Calculated properties

Calculations on a surface Ru atom (bonded to O and 9 Ru, and to Mo of the adsorbate; 1.1 Å below the adsorbate-free surface's top heavy atom) beside intact adsorbed Mo(C6H6)2 on Ru(0001) with a quarter monolayer of atomic oxygen adsorbed at hcp hollows in a (2×2) arrangement (θ = 0.99 nm⁻²) with r2SCAN on r2SCAN+rVV10 geometries (remark: partly dissociated, with a bond stretched by over 18%; at best metastable, as a reacted form is lower; a bond of the surface opens) yield a Q_Bader of Ru (ground state) of 0.11 e and a Bader charge of Ru with the core hole (hole charge included) of -0.19 e.